Computed values

- Ga1 La2 Rh3 (R$\bar{3}$m, no. 166): r2SCAN meta-GGA field gradient Vzz (La) 9.53 ×10²¹ V/m², field gradient's asymmetry (La) 0.00, quadrupole coupling size (La) 47.5 MHz, highest NQR line (La) 10.2 MHz, field gradient Vzz (Rh) 13.8 ×10²¹ V/m², field gradient's asymmetry (Rh) 0.50
- Ba1 Ca1 Se2 (P4/nmm, no. 129): r²SCAN+rVV10 field gradient Vzz (Ba) 4.80 ×10²¹ V/m², field gradient's asymmetry (Ba) 0.00, quadrupole coupling size (Ba) 27.4 MHz, highest NQR line (Ba) 13.7 MHz, field gradient Vzz (Ca) -2.26 ×10²¹ V/m², field gradient's asymmetry (Ca) 0.00
- NbVMnNi9 (R3m): r2SCAN meta-GGA field gradient Vzz (Nb) -3.10 ×10²¹ V/m², field gradient's asymmetry (Nb) 0.00, quadrupole coupling size (Nb) 24.0 MHz, highest NQR line (Nb) 3.99 MHz, field gradient Vzz (V) -1.83 ×10²¹ V/m², field gradient's asymmetry (V) 0.00
- Cl1 I1 Ra1 (Pnma, no. 62): r²SCAN+rVV10 field gradient Vzz (Ra) 5.33 ×10²¹ V/m², field gradient's asymmetry (Ra) 0.44, field gradient Vzz (I) -6.40 ×10²¹ V/m², field gradient's asymmetry (I) 0.06, quadrupole coupling size (I) 106 MHz, highest NQR line (I) 31.9 MHz
- Ag2IBr (I-42d): r²SCAN+rVV10 field gradient Vzz (Ag) -0.50 ×10²¹ V/m², field gradient's asymmetry (Ag) 0.41, field gradient Vzz (I) -1.26 ×10²¹ V/m², field gradient's asymmetry (I) 0.00, quadrupole coupling size (I) 21.0 MHz, highest NQR line (I) 6.30 MHz
- Ge3 Rh1 Sr3 (Cmcm, no. 63): r2SCAN meta-GGA field gradient Vzz (Rh) -3.67 ×10²¹ V/m², field gradient's asymmetry (Rh) 0.95
- Pb3 S8 Sn1 Sr3 (R$\bar{3}$m, no. 166): r²SCAN+rVV10 field gradient Vzz (Sr) 3.80 ×10²¹ V/m², field gradient's asymmetry (Sr) 0.48, quadrupole coupling size (Sr) 28.0 MHz, highest NQR line (Sr) 4.58 MHz, field gradient Vzz (Pb) -5.39 ×10²¹ V/m², field gradient's asymmetry (Pb) 0.94
- La1 P2 Rh1 (R$\bar{3}$m, no. 166): r2SCAN meta-GGA field gradient Vzz (P) 0.28 ×10²¹ V/m², field gradient's asymmetry (P) 0.00
- Ba6 O12 Ru2 Zn1 (C2/m, no. 12): r2SCAN meta-GGA field gradient Vzz (Zn) -10.6 ×10²¹ V/m², field gradient's asymmetry (Zn) 0.02, quadrupole coupling size (Zn) 31.1 MHz, highest NQR line (Zn) 9.34 MHz, field gradient Vzz (Ru) -3.28 ×10²¹ V/m², field gradient's asymmetry (Ru) 0.26
- Bi1 Fe1 O6 Pt1 (P$\bar{3}$1c, no. 163): r²SCAN+U field gradient Vzz (Bi) -6.45 ×10²¹ V/m², field gradient's asymmetry (Bi) 0.10, quadrupole coupling size (Bi) 65.9 MHz, highest NQR line (Bi) 11.0 MHz, field gradient Vzz (Fe) 1.00 ×10²¹ V/m², field gradient's asymmetry (Fe) 0.06
- Nb14 Pt1 Rh1 (Cmmm, no. 65): r2SCAN meta-GGA field gradient Vzz (Rh) 9.65 ×10²¹ V/m², field gradient's asymmetry (Rh) 0.46
- Al2 Cd1 Se2 Te2 (P1, no. 1): r²SCAN+rVV10 field gradient Vzz (Cd) 2.10 ×10²¹ V/m², field gradient's asymmetry (Cd) 0.29